G0W0@ωB97X-D3(BJ)//ωB97X-D3(BJ) run on gaseous Co(CO)2(NO)(thf), name: dicarbonyl(nitrosyl)(tetrahydrofuran)cobalt (remark: not checked against measurements; spin-contaminated) finished: EB of occupied level 19 (numbered from the HOMO, degenerate levels grouped) = 15.2 eV, EB of occupied level 20 (numbered from the HOMO, degenerate levels grouped) = 15.3 eV, EB of occupied level 21 (numbered from the HOMO, degenerate levels grouped) = 15.5 eV, EB of occupied level 22 (numbered from the HOMO, degenerate levels grouped) = 15.8 eV, EB of occupied level 23 (numbered from the HOMO, degenerate levels grouped) = 15.9 eV, EB of occupied level 24 (numbered from the HOMO, degenerate levels grouped) = 16.3 eV
G0W0@ωB97X-D3(BJ)//ωB97X-D3(BJ) run on gaseous FeCl(CO)3, name: tricarbonylchloroiron (remark: not checked against measurements; a ground state's spin is unsure) finished: EB of occupied level 19 (numbered from the HOMO, degenerate levels grouped) = 19.7 eV, EB of occupied level 20 (numbered from the HOMO, degenerate levels grouped) = 20.1 eV, EB of occupied level 21 (numbered from the HOMO, degenerate levels grouped) = 23.4 eV, EB of occupied level 22 (numbered from the HOMO, degenerate levels grouped) = 35.8 eV